formula & space group & system & functional & remark & result \\
\hline
MnCo$_{3}$Ge$_{2}$ & P$\bar{3}$m1 & - & r2SCAN & - & rigidity modulus 87 GPa; Young's modulus E 228 GPa \\
CuScS2 & P3m1 & - & DD-r2SCANH with spin-orbit coupling & - & smallest vertical gap relative to the band gap E$_{g}$, both from DD-r2SCANH 0.71 eV \\
pyrochlore yttrium hafnate & Fd$\bar{3}$m & - & r2SCAN & - & hole polaron level above the VBM 1.84 eV; hole self-trapping energy 0.59 eV; O-site self-trapped hole (STH) level above the valence band edge 1.84 eV \\
zinc aluminate spinel & - & - & HSE06 & - & calculated band gap E$_{g}$ 5.99 eV \\
SrLa$_{5}$Se$_{8}$ & I$\bar{4}$ & - & r2SCAN+rVV10 & - & elongation ratio of the Wulff shape 1; particle flatness (Wulff model) 1.01; area-weighted mean surface energy from the Wulff construction 0.81 J/m2; formation energy of a 5 nm nanoparticle -2.186 eV atom⁻¹; equilibrium morphology sphericity 0.97; {001} Wulff area fraction 5.5 % \\
Ir$_{3}$Zn & Imm2 & - & PBEsol & - & compression modulus 308 GPa \\
As$_{8}$Se$_{3}$ & R$\bar{3}$m & - & r2SCAN+D4 & - & rigidity modulus 23 GPa; Young's modulus E 57 GPa \\
MgAl$_{2}$SiN$_{4}$(010) surface & Pmn2$_{1}$ & - & r2SCAN & - & r2SCAN-calculated energy of nondissociative adsorption of H$_{2}$ -0.19 eV \\
NaGaGeS$_{4}$ & P2$_{1}$/c & - & r2SCAN+rVV10 & - & V/N 24.3 Å3/atom \\
In7AlAs8 & F-43m & - & HSE06 & - & calculated band gap with SOC 0.58 eV \\
Mg40Zn7SnN32 & Imm2 & - & r2SCANh & - & calculated band gap with SOC 0.84 eV; theoretical density 3.39 g/cm3; energy relative to the most stable decomposition products 134 meV/atom \\
TiNbTc2 & Fm-3m & (110) surface & r2SCAN+rVV10 & - & work function 4.60 eV \\
Th$_{3}$CoSi$_{2}$ & Pnma & - & r2SCAN & - & minimum site-exchange energy of two unlike atoms 1.28 eV \\
Ag$_{2}$HgSiSe$_{4}$ & I$\bar{4}$ & - & HSE06 & - & calculated direct gap E$_{g}$^dir 1.41 eV \\
SrN$_{2}$ (strontium diazenide) & I4/mmm & - & r2SCAN+rVV10 & - & theoretical density 4.21 g/cm3; energy relative to the most stable decomposition products -204 meV/atom; atomization energy per atom 4.58 eV atom⁻¹; DOS(E$_{F}$) 0.06 per eV per atom \\
Na$_{7}$Sr$_{8}$Mn$_{8}$PdH$_{48}$ & P1 & - & r2SCAN & - & formation energy per atom -0.33 eV atom⁻¹ \\
spinel nickel germanate(100) surface & - & - & r2SCAN+U+rVV10 & may be polar & surface energy 1.94 J/m2 \\
wolframite-type MgMoO4 & P2/c & interstitial Cu & r2SCAN, against HSE06's band edges & - & E$_{C}$ − E$_{D}$ 0.66 eV; min(E$_{T}$ − E$_{V}$, E$_{C}$ − E$_{T}$) for the deepest defect level 1.45 eV \\
Tl$_{3}$BO$_{3}$ (thallium(I) orthoborate) & P6$_{3}$/m & - & r2SCAN & - & formation energy per atom -1.45 eV atom⁻¹ \\
Tl$_{24}$PbZn$_{7}$Cl$_{40}$(100) surface & I$\bar{4}$m2 & - & r2SCAN & perhaps lowered by a distortion & surface energy 0.16 J/m2 \\
Fe$_{4}$Co$_{5}$(110) surface & I4/mmm & - & RPBE & on (110), O next to Fe, H to Co and Fe & RPBE energy barrier for dissociative chemisorption of H$_{2}$O(g) 0.58 eV; RPBE activation energy for H$_{2}$O* dissociation 0.77 eV; E$_{TS}$ for H$_{2}$O dissociation in RPBE 0.58 eV \\
Zr$_{2}$Rh$_{5}$Ga & Pbam & - & r2SCAN & - & compression modulus 213 GPa \\
Cu3TaTeSe2S & Cm & - & r2SCAN & - & calculated direct gap E$_{g}$^dir 2.10 eV; calculated band gap with SOC 1.54 eV \\
FeGe (iron germanide) & C2/m & - & r2SCAN & - & theoretical density 7.52 g/cm3; energy relative to the most stable decomposition products 79 meV/atom; atomization energy per atom 4.24 eV atom⁻¹; DOS(E$_{F}$) 0.45 per eV per atom \\
Sr$_{6}$Ru$_{3}$O$_{14}$ & P3 & - & r2SCAN+rVV10 & - & net magnetization 0.00 μ_B/atom \\
IrAsSe & P213 & neutral Se vacancy, Se-rich & r2SCANh & - & ΔE$_{f}$ 4.44 eV \\
MgCd3(CO3)4 & R-3 & - & the study of doping limits (r2SCAN, against HSE06's band edges) & - & n-type pinning energy below the CBM 0.77 eV; E$_{F}$ − E$_{V}$ at the p-type doping limit 0.51 eV \\
MgHgZn2S4 & I-42m & - & an optimally tuned hybrid (PBE-based) & - & tuned short-range Hartree–Fock exchange fraction 29.5 %; spatial spread of the Wannier orbital on which the hybrid functional is tuned 3.48 Å² \\
SrLu$_{2}$Se$_{4}$ & Pnma & - & r2SCAN & - & V/N 26.7 Å3/atom \\
Dy3HfN4 & Cmmm & - & r2SCAN & - & rigidity modulus 151 GPa; Young's modulus E 364 GPa \\
Co$_{3}$Sn$_{5}$Si(001) surface & C2/m & - & r2SCAN & perhaps lowered by a distortion & surface energy 0.97 J/m2 \\
Ti$_{2}$MoPb & P4/mmm & - & r2SCAN+rVV10 & - & theoretical density 9.38 g/cm3; energy relative to the most stable decomposition products -15 meV/atom; atomization energy per atom 4.91 eV atom⁻¹; DOS(E$_{F}$) 0.60 per eV per atom \\